HISS run on O vacancy with added H near the amorphous HfO2/amorphous InGa3Zn2O8 interface, 0.7 Å into the amorphous InGa3Zn2O8 from interface 1 (remark: one site in one model; a nearby site is lower; a lower state of another sort isn't counted; a lower structure may be missing; the passivant doesn't stay bonded at the defect; its depth differs with its charge; not checked against measurements) finished: binding energy (positive if bound) relative to a free H atom (Fermi level at the VBM of amorphous InGa3Zn2O8) = 6.56 eV, binding energy (positive if bound) relative to a free H atom (Fermi level at mid-gap of amorphous InGa3Zn2O8) = 4.65 eV
ωB97M-V/C-PCM//B3LYP-D4 run on aqueous-phase silicon–nitrogen bond hydrolysis assisted by H3PO4 in silicon nitride modeled as the Si(NHSiH3)2F-NHSiH3 cluster, 3 further explicit waters, etchant at 1 mol/L, associative path (remark: this method missed its lab check; ωB97M-V's Si-N barriers are far below those from measured etch rates) finished: Gibbs energy barrier at 25 °C (largest rise from the reactants or any minimum reached first, even off the path) = 66.4 kJ/mol, log10 of the Eyring rate per bond in s⁻¹ (25 °C, 1 mol/L of etchant) = 1.2
DFT-PBEsol run on bcc Mo Σ33 (33.6°) asymmetric grain boundary (-2 -13 5)/(-3 -3 2) with an O interstitial, site ranked 66 of 90 from the most stable by a learned potential, 0.72 solute atoms per nm² (remark: not checked against measurements) finished: segregation energy from its most stable site in bulk Mo (negative if bound) = -0.57 eV
optB88-vdW//rev-vdW-DF2 run on H atom transfer from adsorbed CHNH2 to the Si-terminated NbSi2(10-12) surface, leaving CNH2* (remark: the same calculation in rev-vdW-DF2 missed its lab check; the surface itself rearranges) finished: activation barrier from the adsorbed reactant = 0.85 eV
PBE0-D3(BJ)//ωB97X-D3(BJ) run on gas-phase ion-pair formation e⁻ + WF5(OiPr) → WF4(OiPr)⁺ + F⁻ + e⁻ (remark: not checked against measurements) finished: thermochemical threshold energy at 0 K = 9.20 eV
PBE0-D3(BJ) run on the gas-phase reaction Ru(C2H5)Cp(CO)2 → Ru(C2H5)(CO)2 + Cp (remark: not checked against measurements) finished: reaction enthalpy at 298 K = 358.9 kJ/mol, reaction entropy at 298 K and 1 bar = 209 J/(mol K)
DFT (r2SCAN) run on Al7BN8 (Cm), P atom occupying a B lattice site, an ordered alloy (remark: this charge state isn't settled) finished: Bader charge of the P atom (defect charge -4) = -0.90 e
DFT (r2SCAN) run on amorphous In-Ga-Zn oxide (In:Ga:Zn = 3:1:1), Zn atom (with a share of the trapped electrons; neighbours O at 1.89, 1.98 and 2.27 Å; nearest metal Ga at 2.33 Å; 1.76 Å from the defect) at an O vacancy holding one H (charge -1; as H on metal; the missing O was bonded to 2 In and 1 Zn; nearest metals Ga at 1.1 Å, Zn at 1.8 Å, Zn at 2.0 Å, In at 3.3 Å and Zn at 3.4 Å) (remark: such values missed their lab check; a learned potential made the glass; it may ionize in a larger cell; metals trap two of the electrons, and in HSE06 such forms are almost never as stable as charge +1) finished: quadrupole coupling C_Q of ⁶⁷Zn = 35.4 MHz, field-gradient asymmetry η = 0.75